D03 Ta3W [Fm-3m] / PBE / polycrystalline shear wave velocity: 2.102 km/s / Debye temperature from elastic constants: 270.2 K
Li₂ClF(110) [P4/mmm], film thickness 16.5 Å / HSE06+D3(BJ) / electron affinity (EA): 1.0 eV
TiMo₇ [Cmmm], substitutional niobium impurity at the titanium site (Nb_Ti), 1 out of 4 / MACE-MPA-0 (machine-learned potential) / substitution energy: 0.3 eV
Sn₂CGe [R3m], neutral antisite tin on the germanium sublattice (Sn_Ge), 28-site supercell, all Δμ = 0 relative to the elemental phases / PET-OMAD-S (machine-learned potential) / defect formation enthalpy ΔHf: 0.6 eV
Re2CrMoO12 [I4/mmm] / r2SCAN / theoretical band-gap energy: 0.0 eV
tetragonal RbFe2As2 [I4/mmm], potassium dopant on a rubidium site, 1-in-5 replacement / PBEsol / D(E) averaged from about 0.4 eV below to about 0.4 eV above EF: 0.780 states/eV per atom / spin polarization P close to the Fermi level: -54.21 % / net magnetic moment of the simulation cell (spin only): 7.056 Bohr magnetons / largest local spin magnetic moment μ_spin: 1.221 Bohr magnetons
hafnium titanate (HfTiO₄) [P2₁/m], neutral titanium vacancy (V_Ti), 24-atom simulation cell / r2SCAN / mean outward displacement of first-shell atoms from the defect site: -0.007 Å / maximum host-atom displacement: 0.731 Å
Hf4TiN5 [R-3m], neutral Hf vacancy (site 2 of 2), 30-atom cell, from the pure elements / MACE-MPA-0 (machine-learned potential) / defect formation enthalpy ΔHf: 2.4 eV
beta-silicon nitride [P6₃/m], neutral nitrogen vacancy (V_N) (site 1 of 2), 28-atom simulation cell, N-rich chemical potentials / PBEsol / defect formation enthalpy ΔHf: 5.6 eV
C40 TaSi2 [P6422], (0001) surface, 10.9 Å film / PBEsol / average nearest-neighbor distance: 2.579 Å / film thickness t from the outermost nuclear positions: 8.935 Å / minimum interatomic distance: 2.528 Å
GaAl₂P₂As [P3m1], neutral copper in an interstitial position (Cuᵢ), 24-site supercell, all Δμ = 0 relative to the elemental phases / PBE+D3(BJ) (remark: doubtful: it includes the strain energy of another functional's geometry) / defect formation enthalpy ΔHf: 2.0 eV
ZnSnPAs(112̄0) [R3m], film thickness 8.3 Å / PBEsol / theoretical lowest direct band-gap energy E_dir: 0.401 eV
HZO (HfZrO₄) [Pmmn], (100) facet, film thickness 7.1 Å / LDA / VBM depth below vacuum: 6.0 eV
alpha-cristobalite-like CO2 [P41212], (001) surface, 12.7 Å film / WC / electron affinity (EA): 3.5 eV
Na₂LiRh₃O₆ [C2/m], substitutional fluorine impurity at the oxygen site (F_O) (site 2 of 2), 1 out of 18 / HSE06 / theoretical widest band gap in the vicinity of the Fermi level: 1.745 eV / theoretical electronic gap between occupied and empty levels: 1.745 eV / net magnetic moment of the simulation cell (spin only): 1 Bohr magnetons / largest local spin magnetic moment μ_spin: 0.545 Bohr magnetons
In₂TeSe [Pmn2₁] / r2SCAN+D3(BJ) / V/N: 33 Å^3/atom